Calculations on a complex of a Sc substitutional on Hf and a N substitutional on O (ScHf–NO) in ferroelectric orthorhombic hafnium oxide (charge +1, spin 1/2, on the O site with 3 Hf at a mean 2.10 Å, about C1 symmetry, nucleus: Sc with 6 O at 1.99 to 2.27 Å and 1 N at 2.08 Å, part of the defect, 2.08 Å from the atom with the most spin) with PBEsol on HSE06 geometries (remark: not checked against measurements; the electron may be partly the host's own) yield a nuclear quadrupole coupling constant of ⁴⁵Sc of 24.6 MHz.

With DFT-PBEsol, we obtain for the band of the O-H stretch of OH bonded to Ge (one mode per cell) at the reacting site after the step Ge-O-H* + HfCl4 → Ge-O-HfCl3* + HCl (earlier: GeCl4 binds at O-H and loses Cl as HCl, then H2O replaces the grafted group's Cl with OH, releasing HCl (three times)) on low-cristobalite SiO2(101) (single-silanol coverage: 4.9 nm⁻²) (cell covering 1.6 square nanometres) (remark: not checked against measurements; the product may have lower forms; rough, from few k-points) an integrated IR absorption intensity per cell, summed over both in-plane polarisations of 180 km/mol.

With HSE06 + one-dimensional multiphonon theory, we obtain for a complex of a N monovacancy and a Hf substitutional on Si (VN–HfSi) in beta-silicon nitride (N site with 3 Si ligands, mean bond length 1.73 Å, net spin moment 1 μB when the charge is 0 and 0 μB when it is -1) (remark: other routes probably dominate; such values missed their lab check badly, and real capture can be far faster) a σn (direct multiphonon, 300 K, q = 0) of 3.2e-23 cm², a σn (direct multiphonon, 150 K, q = 0) of 1.1e-23 cm², a σn (direct multiphonon, 450 K, q = 0) of 1.6e-22 cm², a nonradiative electron capture coefficient at 300 K, direct multiphonon emission, for a center initially in charge state 0 of 4.4e-16 cm³/s, an Ea of the electron capture cross section around 300 K, defect initially in charge state 0 of 0.08 eV and a direct multiphonon hole capture cross-section at 300 K, charge state -1 of 8.3e-24 cm².

Calculations on an O atom (bonded to 3 Ga; 3.77 Å from the defect) at an O vacancy holding one H (charge +1; as H on metal; the missing O was bonded to 3 Ga; nearest metals Ga at 1.9 Å, Ga at 2.2 Å, Ga at 2.5 Å, Ga at 3.4 Å and Ga at 3.4 Å) in amorphous InGaO_x (In/Ga = 1/5) with HSE06 on r²SCAN geometries (remark: such values missed their lab check; a learned potential made the glass; includes a lasting rearrangement of the glass) yield a ¹⁷O quadrupolar coupling constant C_Q of 5.59 MHz.